First-principles data

gaseous BrF5 (name: bromine pentafluoride) was studied in binary-encounter-Bethe (BEB) theory on Hartree-Fock orbitals with an ωB97M-V threshold (remark: not checked against measurements), where its peak total electron-impact ionization cross section equals 7.46 Å² and its electron energy at the peak of the ionization cross section equals 124 eV.
gaseous NtBu (name: tert-butylnitrene) was studied in binary-encounter-Bethe (BEB) theory on Hartree-Fock orbitals with an ωB97M-V threshold, where its peak total electron-impact ionization cross section equals 11.9 Å².
gaseous AlCl2(OSiMe3) (name: dichloro(trimethylsiloxo)aluminium) was studied in binary-encounter-Bethe (BEB) theory on Hartree-Fock orbitals with an ωB97M-V threshold (remark: not checked against measurements), where its peak total electron-impact ionization cross section equals 21.1 Å² and its electron energy at the peak of the ionization cross section equals 74 eV.
gaseous Zn(GeH3)Cl (name: chloro(germyl)zinc) was studied in binary-encounter-Bethe (BEB) theory on Hartree-Fock orbitals with an ωB97M-V threshold (remark: not checked against measurements), where its peak total electron-impact ionization cross section equals 10.4 Å² and its electron energy at the peak of the ionization cross section equals 66 eV.
gaseous Ru(NMe2)2 (name: bis(dimethylamido)ruthenium) was studied in binary-encounter-Bethe (BEB) theory on Hartree-Fock orbitals with an ωB97M-V threshold (remark: not checked against measurements; Hartree-Fock's electronic state may differ from DFT's), where its peak total electron-impact ionization cross section equals 21.5 Å² and its electron energy at the peak of the ionization cross section equals 76 eV.
Within binary-encounter-Bethe (BEB) theory on Hartree-Fock orbitals with an ωB97M-V threshold, gaseous Hf(tBu)Cl3 (name: (tert-butyl)trichlorohafnium) (remark: not checked against measurements; Hartree-Fock's electronic state may differ from DFT's) is found to have a peak total electron-impact ionization cross section of 22.9 Å² and an electron energy at the peak of the ionization cross section of 74 eV.
gaseous GeHFCl2 (name: dichlorofluorogermane) was studied in binary-encounter-Bethe (BEB) theory on Hartree-Fock orbitals with an ωB97M-V threshold, where its peak total electron-impact ionization cross section equals 9.62 Å².
gaseous ZrI4 (name: zirconium tetraiodide) was studied in binary-encounter-Bethe (BEB) theory on Hartree-Fock orbitals with an ωB97M-V threshold (remark: not checked against measurements; Hartree-Fock's electronic state may differ from DFT's), where its peak total electron-impact ionization cross section equals 24.3 Å² and its electron energy at the peak of the ionization cross section equals 55 eV.
gaseous SnO2 (name: tin dioxide) was studied in binary-encounter-Bethe (BEB) theory on Hartree-Fock orbitals with an ωB97M-V threshold, where its peak total electron-impact ionization cross section equals 6.53 Å².
gaseous Al(CH2Ph)Cl2 (name: (benzyl)dichloroaluminium) was studied in binary-encounter-Bethe (BEB) theory on Hartree-Fock orbitals with an ωB97M-V threshold (remark: not checked against measurements), where its peak total electron-impact ionization cross section equals 23.2 Å² and its electron energy at the peak of the ionization cross section equals 72 eV.
Within binary-encounter-Bethe (BEB) theory on Hartree-Fock orbitals with an ωB97M-V threshold, gaseous HfCp(OH) (name: (cyclopentadienyl)(hydroxo)hafnium) (remark: not checked against measurements; Hartree-Fock's electronic state may differ from DFT's; spin-contaminated) is found to have a peak total electron-impact ionization cross section of 18.0 Å² and an electron energy at the peak of the ionization cross section of 69 eV.
Within binary-encounter-Bethe (BEB) theory on Hartree-Fock orbitals with an ωB97M-V threshold, gaseous RuF3(OH) (name: trifluoro(hydroxo)ruthenium) (remark: not checked against measurements; its ionization threshold is unsure; Hartree-Fock's electronic state may differ from DFT's; a ground state's spin is unsure) is found to have a peak total electron-impact ionization cross section of 8.02 Å² and an electron energy at the peak of the ionization cross section of 117 eV.